Simulation summary

With optB88-vdW, we obtain for Ga3AlP3N [Pmm2] (remark: doubtful: it includes the strain energy of another functional's geometry) a formation energy referenced to the Pmm2 phases of Ga3AlN4 and Ga3AlP4 of 103.7 meV/atom.